First-principles data

K4RhO5 (space group I4), neutral Cu interstitial (Cu_i), supercell size: 30 atoms by r2SCAN meta-GGA => maximum displacement of a host atom from its unrelaxed position 0.864 Å
Sc2IrCo (space group P4/mmm), neutral H interstitial (H_i), supercell size: 32 atoms by r2SCAN meta-GGA => maximum displacement of a host atom from its unrelaxed position 0.083 Å
Mn3TeO8 (space group P2), neutral Li interstitial (Li_i), supercell size: 24 atoms by r2SCAN meta-GGA => maximum displacement of a host atom from its unrelaxed position 0.140 Å
ordered AlAs0.25Sb0.75 (space group I-42m), neutral native As interstitial (As_i), supercell size: 32 atoms by r2SCAN meta-GGA => maximum displacement of a host atom from its unrelaxed position 1.063 Å
NpH3 (space group P-3m1), neutral N interstitial (N_i), supercell size: 48 atoms by DFT (PBEsol) => maximum displacement of a host atom from its unrelaxed position 1.106 Å
Si6Ge5Sn (space group P-4m2), neutral H interstitial (H_i), supercell size: 24 atoms by r2SCAN meta-GGA => maximum displacement of a host atom from its unrelaxed position 0.438 Å
B3N2As (space group I-4m2), neutral native N interstitial (N_i), supercell size: 30 atoms by r2SCAN meta-GGA => maximum displacement of a host atom from its unrelaxed position 0.674 Å
VNbMo2O10 (space group P4mm), neutral O vacancy (Vac_O) (next to 1 Nb), supercell size: 28 atoms by r2SCAN meta-GGA => maximum displacement of a host atom from its unrelaxed position 0.195 Å
LiRhSe2 (space group P-3m1), neutral Ar interstitial, 36-atom cell by r2SCAN meta-GGA => maximum displacement of a host atom from its unrelaxed position 0.549 Å
Fr2ZnSe2 (space group Ibam), neutral native Fr interstitial (Fr_i), supercell size: 30 atoms by r2SCAN meta-GGA => maximum displacement of a host atom from its unrelaxed position 0.882 Å
LaSnBi2 (space group P4/mmm), neutral native Sn interstitial (Sn_i), supercell size: 32 atoms by r2SCAN meta-GGA => maximum displacement of a host atom from its unrelaxed position 1.321 Å
ordered CdS0.25Se0.25Te0.5 (space group P-4m2), neutral H interstitial (H_i), supercell size: 32 atoms by r2SCAN meta-GGA => maximum displacement of a host atom from its unrelaxed position 0.884 Å
TaW3S7Se (space group Pm), neutral Cu interstitial, 24-atom cell by r2SCAN+D3(BJ) => maximum displacement of a host atom from its unrelaxed position 0.101 Å
Mn2Rh6B (space group Fm-3m), neutral H interstitial (H_i), supercell size: 36 atoms by r2SCAN meta-GGA => maximum displacement of a host atom from its unrelaxed position 0.080 Å
Ca2Cu3AlGe4 (space group P-4m2), neutral N interstitial, 30-atom cell by r2SCAN meta-GGA => maximum displacement of a host atom from its unrelaxed position 0.386 Å
CsLiTlBi (space group R3m), neutral native Bi interstitial (Bi_i), supercell size: 32 atoms by r2SCAN meta-GGA => maximum displacement of a host atom from its unrelaxed position 1.298 Å
Al4NPAs2 (space group Pmm2), neutral Al interstitial, 32-atom cell by r2SCAN meta-GGA => maximum displacement of a host atom from its unrelaxed position 0.829 Å
ordered Sn0.75Si0.25O2 (space group Immm), neutral native O interstitial (O_i), supercell size: 36 atoms by r2SCAN meta-GGA => maximum displacement of a host atom from its unrelaxed position 0.794 Å
Hf2ZrNi4Sb4 (space group I-42m), neutral native Sb interstitial (Sb_i), supercell size: 33 atoms by r2SCAN meta-GGA => maximum displacement of a host atom from its unrelaxed position 0.209 Å
TaNb4Se2S2 (space group C2/m), neutral S interstitial, 27-atom cell by r2SCAN meta-GGA => maximum displacement of a host atom from its unrelaxed position 0.264 Å
Pd5Sn7 (space group I4mm), neutral O interstitial (O_i), supercell size: 36 atoms by r2SCAN meta-GGA => maximum displacement of a host atom from its unrelaxed position 0.315 Å
Fe5Sb4 (space group I4/m), neutral Fe interstitial, 27-atom cell by r2SCAN meta-GGA => maximum displacement of a host atom from its unrelaxed position 0.264 Å
Ge7S2Se2Te3 (space group Cm), neutral native Ge interstitial (Ge_i), supercell size: 56 atoms by DFT (PBEsol) => maximum displacement of a host atom from its unrelaxed position 1.030 Å
K2NaInP2 (space group C2/c), neutral H interstitial, 24-atom cell by DFT (PBEsol) => maximum displacement of a host atom from its unrelaxed position 0.159 Å
ordered BaIn3.5Al0.5 (space group P-4m2), neutral H interstitial (H_i), supercell size: 40 atoms by r2SCAN meta-GGA => maximum displacement of a host atom from its unrelaxed position 0.385 Å
TaFePt14 (space group P4/mmm), neutral N interstitial (N_i), supercell size: 32 atoms by r2SCAN meta-GGA => maximum displacement of a host atom from its unrelaxed position 0.174 Å
Ba3OS2 (space group P-3m1), neutral native S interstitial (S_i), supercell size: 24 atoms by r2SCAN meta-GGA => maximum displacement of a host atom from its unrelaxed position 1.605 Å
MgIn4Ga4 (space group I4/mmm), neutral He interstitial (He_i), supercell size: 27 atoms by r2SCAN meta-GGA => maximum displacement of a host atom from its unrelaxed position 0.287 Å
AgCuF6 (space group P312), neutral O interstitial (O_i), supercell size: 24 atoms by r2SCAN meta-GGA => maximum displacement of a host atom from its unrelaxed position 1.028 Å
CsZn2BO3Cl2 (space group R32), neutral native B interstitial (B_i), supercell size: 36 atoms by r2SCAN meta-GGA => maximum displacement of a host atom from its unrelaxed position 1.782 Å
Zr4Mo4CN7 (space group Pm), neutral N interstitial, 32-atom cell by r2SCAN meta-GGA => maximum displacement of a host atom from its unrelaxed position 0.349 Å
La2ZrPd9 (space group P4/mmm), neutral native Pd interstitial (Pd_i), supercell size: 24 atoms by r2SCAN meta-GGA => maximum displacement of a host atom from its unrelaxed position 1.026 Å